Calculated properties

According to PBE, TaWCo6 (P4/mmm, tetragonal) (-3.6% strain applied along the [110] axis) has a total magnetic moment per atom of 0.14 Bohr magnetons per atom. According to SevenNet-l3i5 (machine-learned potential), Zr2NO (R-3m) (at 2.5 GPa) has a volume of 12.2 Å³ per atom. At the PBEsol level, MgHfZr2 (Pmm2) (at 4 GPa) shows a unit cell dimension a of 3.020 Å, a b-axis length of 5.102 Å, a c lattice constant of 5.428 Å, a calculated density of 7.649 g/cm3, an average distance from each atom to its closest neighbor of 3.020 Å and a smallest first-neighbour distance of zirconium of 3.020 Å. At the RPBE level, YGaAl6O12 (P1, triclinic) shows a calculated smallest direct gap of 4.051 eV. According to PBE, Al3V2As3 (R32) (no spin) (remark: doubtful: it includes the strain energy of another functional's geometry) has an energy relative to the ferromagnetically initialized configuration of 94.06 meV per V atom. According to PBEsol, ordered In0.5Al0.5P (P3m1, trigonal) ((11-20) biaxial strain, ε = +2%) (remark: doubtful) has a static k value of 12.2. At the r2SCAN level, ordered Cd0.5Zn0.5Te (Pmn2_1, orthorhombic) ((001) in-plane biaxial strain of +2%, no out-of-plane cell relaxation) shows a calculated smallest direct gap of 1.251 eV. At the PBEsol level, ordered Al0.5Ga0.5N (P4/mmm, tetragonal) (+1% strain applied along the [110] axis) shows a static k value of 31.9. At the PBE level, a two-dimensional crystal of cobalt ditelluride (CoTe2) (strained +2% along both in-plane axes) shows a density of electronic states g(E) within roughly 0.2 eV on either side of the Fermi level of 0.846 states/eV per atom, an E(ε) − E(0) of 6.288 meV atom⁻¹ and a mean normal membrane stress (tension positive) of 1.178 N/m. At the HSE06 level, K2InBO4 (F-43m, cubic) shows a calculated smallest direct gap of 3.662 eV. At the PET-OMat-S (machine-learned potential) level, PdAu2InSn (P3m1, trigonal) shows a volume of 21.6 Å³ per atom. At the PBE level, Ag2InGaTe4 (Ama2) (+1% biaxial strain in the (001) plane) shows a unit cell dimension a of 9.237 Å, a b-axis length of 9.208 Å, a c lattice constant of 12.74 Å, a calculated density of 5.583 g/cm3, an average distance from each atom to its closest neighbor of 2.732 Å and a smallest first-neighbour distance of tellurium of 2.692 Å. At the PET-OMat-S (machine-learned potential) level, Mg2Pt (P6_222, hexagonal) shows a lowest Γ-point phonon frequency excluding acoustic modes (imaginary reported as negative) of 38.09 1/cm. At the CHGNet 0.3.0 (machine-learned potential) level, a sheet of NiO shows an ω_max(Γ) of the simulation cell of 533.9 1/cm. According to PBE, quartz (silica) (P3_121, trigonal) ((0001) biaxial strain, ε = -2%) has an E(ε) − E(0) of 3.369 meV atom⁻¹ and a mean in-plane stress (negative in compression) of -1.685 GPa. According to HSE06, AlBN2 (C2/m, monoclinic) has a calculated energy gap of 3.83 eV.